ordered Cs₀.₅Rb₀.₅Te (Pmc2₁, no. 26) was studied in DFT-PBEsol, where its enthalpy of formation equals -0.84 eV per atom. Within HSEsol, Au₂SbAsS₄ (P1, no. 1) (-3% biaxial strain in the (010) plane) is found to have a calculated min. direct gap of 2.173 eV. Within DFT-PBEsol, SnSi3O8 (Pmmm) is found to have a cell volume per atom of 9.0 Å^3/atom. InAl₂BN₄ (P-42m, no. 111) was studied in DFT-HSE06, where its calculated band gap equals 3.34 eV. Within optB88-vdW, two-layer pseudowollastonite (CaSiO3) (C2/c) (-1.2% uniaxial strain along [001]) is found to have a calculated band gap of 4.87 eV. ReIr₅ (Cmmm, no. 65) (+3% biaxial strain in the (001) plane, other dimensions held) was studied in DFT-r2SCAN, where its DOS near EF (about ±0.2 eV) equals 0.793 states/eV per atom, its strain-induced change in total energy equals 64.09 meV atom⁻¹ and its average in-plane stress (tensile positive) equals 22.16 GPa. Within WC, ScPtRhZn (I-4m2, no. 119) is found to have a DOS near EF (about ±0.2 eV) of 0.472 states/eV per atom and an average band velocity magnitude at EF of 3.960 10⁵ m/s. Within DFT-r2SCAN, Ba₂IrZnO₆ (Fm-3m, no. 225) (+1% biaxial strain in the (001) plane) (remark: not the ground state) is found to have a largest atomic spin magnetic moment of 1.313 μ_B, a strain-induced change in total energy of 1.396 meV atom⁻¹ and an average in-plane stress (tensile positive) of 1.651 GPa. HfNb₅ (Cmmm, no. 65) (at 7.5 GPa) was studied in BEEF-vdW, where its DOS near EF (about ±0.2 eV) equals 1.451 states/eV per atom. BaSrCa₂N₈ (P2, no. 3) was studied in optB88-vdW, where its cell volume per atom equals 15.1 Å^3/atom. Ca4AsTe2Cl (I4/mmm) was studied in PET-OMAD-S (machine-learned potential), where its cell volume per atom equals 28.7 Å^3/atom. Within DFT-PBEsol, PtZn₂Al (P6₃/mmc, no. 194) is found to have a minimum optical phonon frequency ω_min at the Γ point (imaginary modes negative) of 50.96 cm-1, a ρab (phonon-limited, 300 K) of 7.660 micro-ohm cm, a phonon contribution to the c-axis resistivity at 300 K of 17.53 micro-ohm cm, a total EPC strength λ of 0.312 and a 300 K electron mean free path of 14.69 nm. Within PET-MAD-S 1.6 (machine-learned potential), SrPtAs (P-6m2, no. 187) is found to have a total energy with respect to the P63/mmc structure of -4.63 meV atom⁻¹. Tl₃TeBr (C2/m, no. 12) (-3% biaxial strain in the (100) plane) was studied in SevenNet-l3i5 (machine-learned potential) (remark: without LO-TO splitting), where its maximum zone-center phonon frequency (no LO-TO splitting) equals 102 cm-1. Within PET-OMat-S (machine-learned potential), ScRh2NiB (P4/mmm) is found to have a cell volume per atom of 13.3 Å^3/atom. KLiS (P-6m2) was studied in WC, where its modulus of rigidity (Hill average) equals 18.96 GPa, its Hill-averaged Young's modulus equals 46.55 GPa, its elastic stiffness coefficient c11 equals 65.62 GPa, its elastic stiffness coefficient c12 equals 21.43 GPa and its elastic stiffness coefficient c13 equals 9.70 GPa.